LaMoO4F (C2/m)
functional: r²SCAN
mean Bader basin volume V_Bader of La: 18.1 Å^3
mean Bader basin volume V_Bader of Mo: 11.4 Å^3
mean Bader basin volume V_Bader of O: 18.1 Å^3
mean Bader basin volume V_Bader of F: 17.7 Å^3

CrSbS4 (C2/m)
functional: r²SCAN+rVV10
mean Bader basin volume V_Bader of Cr: 9.6 Å^3
mean Bader basin volume V_Bader of Sb: 14.8 Å^3
mean Bader basin volume V_Bader of S: 25.4 Å^3

YZr6Sn4 (R-3m)
functional: r²SCAN
mean Bader basin volume V_Bader of Y: 17.8 Å^3
mean Bader basin volume V_Bader of Zr: 18.8 Å^3
mean Bader basin volume V_Bader of Sn: 32.1 Å^3

Pt5SnSi (P4/mmm)
functional: r²SCAN
mean Bader basin volume V_Bader of Pt: 18.1 Å^3
mean Bader basin volume V_Bader of Sn: 13.7 Å^3
mean Bader basin volume V_Bader of Si: 7.4 Å^3

Ca2AgGe3 (Fddd)
functional: r²SCAN
mean Bader basin volume V_Bader of Ca: 14.7 Å^3
mean Bader basin volume V_Bader of Ag: 25.6 Å^3
mean Bader basin volume V_Bader of Ge: 27.1 Å^3

MgFe6P4 (P-6m2)
functional: r²SCAN
mean Bader basin volume V_Bader of Mg: 5.2 Å^3
mean Bader basin volume V_Bader of Fe: 10.5 Å^3
mean Bader basin volume V_Bader of P: 16.0 Å^3

Sr6CaH12 (R-3)
functional: r²SCAN
mean Bader basin volume V_Bader of Sr: 21.8 Å^3
mean Bader basin volume V_Bader of Ca: 16.4 Å^3
mean Bader basin volume V_Bader of H: 15.9 Å^3

Ag5Zn4Al (P4/mmm)
functional: r²SCAN
mean Bader basin volume V_Bader of Ag: 18.6 Å^3
mean Bader basin volume V_Bader of Zn: 13.1 Å^3
mean Bader basin volume V_Bader of Al: 10.5 Å^3

MnNi3 (C2/m)
functional: r²SCAN
mean Bader basin volume V_Bader of Mn: 10.5 Å^3
mean Bader basin volume V_Bader of Ni: 11.6 Å^3

Ti12InSn3 (Pmmm)
functional: r²SCAN
mean Bader basin volume V_Bader of Ti: 14.9 Å^3
mean Bader basin volume V_Bader of In: 27.5 Å^3
mean Bader basin volume V_Bader of Sn: 29.1 Å^3

SmPN3 (C2/c)
functional: r²SCAN
mean Bader basin volume V_Bader of Sm: 15.9 Å^3
mean Bader basin volume V_Bader of P: 3.5 Å^3
mean Bader basin volume V_Bader of N: 14.4 Å^3

NiCuZnGa (P4mm)
functional: r²SCAN
mean Bader basin volume V_Bader of Ni: 12.2 Å^3
mean Bader basin volume V_Bader of Cu: 12.6 Å^3
mean Bader basin volume V_Bader of Zn: 11.9 Å^3
mean Bader basin volume V_Bader of Ga: 12.4 Å^3

C12H10CdN6O3 (P-1)
functional: r²SCAN+rVV10
mean Bader basin volume V_Bader of Cd: 15.5 Å^3
mean Bader basin volume V_Bader of C: 9.5 Å^3
mean Bader basin volume V_Bader of O: 17.6 Å^3
mean Bader basin volume V_Bader of N: 13.7 Å^3
mean Bader basin volume V_Bader of H: 5.1 Å^3

Cr9FeB6 (I4/m)
functional: r²SCAN
mean Bader basin volume V_Bader of Cr: 9.2 Å^3
mean Bader basin volume V_Bader of Fe: 9.2 Å^3
mean Bader basin volume V_Bader of B: 8.9 Å^3

AgAu2 (Pnma)
functional: r²SCAN
mean Bader basin volume V_Bader of Ag: 15.4 Å^3
mean Bader basin volume V_Bader of Au: 18.4 Å^3

La5Ir2In2 (Cmce)
functional: r²SCAN
mean Bader basin volume V_Bader of La: 24.9 Å^3
mean Bader basin volume V_Bader of Ir: 29.9 Å^3
mean Bader basin volume V_Bader of In: 41.1 Å^3

BaSr4Zn5 (P4/mmm)
functional: r²SCAN
mean Bader basin volume V_Bader of Ba: 30.5 Å^3
mean Bader basin volume V_Bader of Sr: 22.3 Å^3
mean Bader basin volume V_Bader of Zn: 36.5 Å^3

K2(H6TeO6)(SeO4) (C2/c)
functional: r²SCAN
mean Bader basin volume V_Bader of K: 20.7 Å^3
mean Bader basin volume V_Bader of H: 1.6 Å^3
mean Bader basin volume V_Bader of Te: 8.4 Å^3
mean Bader basin volume V_Bader of Se: 8.6 Å^3
mean Bader basin volume V_Bader of O: 17.5 Å^3

Ru5CuGa6 (Immm)
functional: r²SCAN
mean Bader basin volume V_Bader of Ru: 16.4 Å^3
mean Bader basin volume V_Bader of Cu: 12.1 Å^3
mean Bader basin volume V_Bader of Ga: 11.1 Å^3

CaLaNi2Ga4 (Amm2)
functional: r²SCAN
mean Bader basin volume V_Bader of Ca: 14.3 Å^3
mean Bader basin volume V_Bader of La: 22.8 Å^3
mean Bader basin volume V_Bader of Ni: 16.5 Å^3
mean Bader basin volume V_Bader of Ga: 20.0 Å^3

AgGaP2Se6 (Pbca)
functional: r²SCAN+rVV10
mean Bader basin volume V_Bader of Ag: 21.2 Å^3
mean Bader basin volume V_Bader of Ga: 14.2 Å^3
mean Bader basin volume V_Bader of P: 15.0 Å^3
mean Bader basin volume V_Bader of Se: 31.9 Å^3

Mg7Ir2Au2 (P-1)
functional: r²SCAN
mean Bader basin volume V_Bader of Mg: 6.6 Å^3
mean Bader basin volume V_Bader of Ir: 39.9 Å^3
mean Bader basin volume V_Bader of Au: 37.3 Å^3

NaAmO2 (I41/amd)
functional: r²SCAN
mean Bader basin volume V_Bader of Na: 8.5 Å^3
mean Bader basin volume V_Bader of Am: 18.4 Å^3
mean Bader basin volume V_Bader of O: 16.1 Å^3

CoPt8Cu2 (C2/m)
functional: r²SCAN
mean Bader basin volume V_Bader of Co: 9.7 Å^3
mean Bader basin volume V_Bader of Pt: 16.0 Å^3
mean Bader basin volume V_Bader of Cu: 10.2 Å^3

Mg4Pd5Au (P4/mmm)
functional: r²SCAN
mean Bader basin volume V_Bader of Mg: 5.5 Å^3
mean Bader basin volume V_Bader of Pd: 23.4 Å^3
mean Bader basin volume V_Bader of Au: 18.7 Å^3

Y5Cu4In (P4/mmm)
functional: r²SCAN
mean Bader basin volume V_Bader of Y: 17.0 Å^3
mean Bader basin volume V_Bader of Cu: 25.2 Å^3
mean Bader basin volume V_Bader of In: 33.3 Å^3

KNbWO6 (Ima2)
functional: r²SCAN
mean Bader basin volume V_Bader of K: 21.9 Å^3
mean Bader basin volume V_Bader of Nb: 9.0 Å^3
mean Bader basin volume V_Bader of W: 9.0 Å^3
mean Bader basin volume V_Bader of O: 15.4 Å^3

CsCaVS4 (P21/m)
functional: r²SCAN+rVV10
mean Bader basin volume V_Bader of Cs: 38.0 Å^3
mean Bader basin volume V_Bader of Ca: 13.8 Å^3
mean Bader basin volume V_Bader of V: 9.4 Å^3
mean Bader basin volume V_Bader of S: 32.7 Å^3

GdAg6O8Cl (Fm-3m)
functional: r²SCAN
mean Bader basin volume V_Bader of Ag: 17.0 Å^3
mean Bader basin volume V_Bader of Gd: 14.1 Å^3
mean Bader basin volume V_Bader of Cl: 32.8 Å^3
mean Bader basin volume V_Bader of O: 12.0 Å^3

VZn2In (P4/mmm)
functional: r²SCAN
mean Bader basin volume V_Bader of V: 12.8 Å^3
mean Bader basin volume V_Bader of Zn: 15.7 Å^3
mean Bader basin volume V_Bader of In: 19.8 Å^3

Ti2Al (P63/mmc)
functional: r²SCAN
mean Bader basin volume V_Bader of Ti: 13.7 Å^3
mean Bader basin volume V_Bader of Al: 22.0 Å^3

Ni3Pt7 (P-1)
functional: r²SCAN
mean Bader basin volume V_Bader of Ni: 10.1 Å^3
mean Bader basin volume V_Bader of Pt: 15.9 Å^3